Calculated properties

Ru3Sb (space group #59) by MACE-MPA-0 (machine-learned potential) → volume 15.0 Å³ per atom